DFT results

Formula; System; Theory; Remark; Interlayer relaxation between cation layers 1 and 2 relative to the bulk (numbered from the positive polar surface) [%]; Interlayer relaxation between cation layers 5 and 6 relative to the bulk (numbered from the positive polar surface) [%]
polar o-phase (Pca21) Hf0.5Zr0.5O2 (001) film with 6 layers of metal ions and vacuum on both sides; polar axis c, Hf and Zr in alternate planes, with 1 × (O replaced by 2 Cl) on each face per 26 Å² cell, faces named by its polarization as cut; r2SCAN+rVV10; "not checked against measurements; the film left that phase as it relaxed, and what it became depends on the search"; -5.4; -6.5